First-principles data

A freestanding 0.63 nm (100) film of cubic Mo in No. 229 (4-atomic-layer slab, ordered F adsorption on the top side at a coverage of 10.1 × 10¹⁴ atoms/cm², conduction along [001] at 300 K) was studied in PBEsol on rescaled r2SCAN geometries (remark: not checked against measurements; for the clean film: functionals differ widely on its moments), where its fraction of the adsorbate-free film's ballistic conductance along the same lattice direction equals 0.642. Within a mean-field microkinetic model on RPBE//rev-vdW-DF2 (worse than guessing on published processes), thermal IrSi ALD on IrSi(011) (Si termination, b < a < c) with IrCl(CO)3 precursor followed by Si2H6 co-reactant (doses: 10 Pa for 2 s then 100 Pa for 10 s, with 5 s purges) (remark: this model missed its lab check; growth from the precursor alone may be false; the model has no sink for the precursor's carbon, so any that stays limits growth; some by-products' volatility is assumed; self-limited growth, off the film's composition) is found to have a net Ir gain per ALD cycle at a substrate temperature of 300 °C of 1.7 atoms/nm² and a net Si gain per ALD cycle at a substrate temperature of 300 °C of 2.8 atoms/nm². atomic F adsorbed on AlN(10-10), with one OH on each top Al and one H on each top N (coverage 1.08 per nm²) was studied in rev-vdW-DF2//r2SCAN+rVV10 (remark: not checked against measurements; the surface is metastable, as it has a lower form; a bond of the surface opens), where its ΔE_ads (negative means binding) equals -2.28 eV and its adsorption energy with respect to 1/2 F2(g) equals -1.10 eV. An O atom (bonded to 2 In, 1 Ga and 1 Zn; 3.13 Å from the defect) at an O vacancy (charge 0; the missing O was bonded to 1 In, 2 Ga and 1 Zn; nearest metals In at 1.7 Å, Ga at 2.0 Å, Zn at 2.1 Å, Ga at 2.2 Å and In at 3.7 Å) in a-In–Ga–Zn–O with cation ratio In:Ga:Zn = 3:1:2 was studied in r²SCAN (remark: not checked against measurements; a learned potential made the glass; it may ionize in a larger cell; with the core hole its sign may differ), where its initial-state O 1s core-level shift (CLS) from the mean O binding energy in the defect-free film equals 0.17 eV and its O 1s BE shift (initial state only, same atom, defective minus pristine) equals 0.04 eV.